First-principles data

- Ru thermal ALD on Ru(0001) with Ru(DMBD)(CO)3 as the precursor and HCOOH as the co-reactant, doses: 10 Pa for 2 s then 100 Pa for 10 s, with 5 s purges, dmbd: 2,3-dimethylbutadiene: a mean-field microkinetic model on r2SCAN+rVV10//rev-vdW-DF2 (worse than guessing on published processes) (remark: this model missed its lab check; the model has no sink for the precursor's carbon, so any that stays limits growth; self-limited growth, with solid C favoured) net Ru atom uptake per ALD cycle at 300 °C 0.16 atoms/nm²
- a-InGaZnO (In:Ga:Zn = 2:1:2), O atom (of a hydroxyl; neighbours Ga at 1.96 Å (which has 5 O), In at 2.25 Å (6 O), In at 2.43 Å (5 O); H at 0.991 Å; 0.99 Å from the defect) at interstitial H (charge -1; as a hydroxyl; nearest metals Ga at 2.3 Å, In at 2.4 Å, In at 2.6 Å, Zn at 2.7 Å and In at 2.9 Å): HSE06 ΔSCF on r2SCAN geometries (remark: a learned potential made the glass; metals trap two of the electrons, and in HSE06 such forms are almost never as stable as charge +1; without the cell's charged background, about 0.2 eV higher per unit of positive charge) O 1s chemical shift in binding energy, referenced to the average of all O sites in the defect-free film 1.18 eV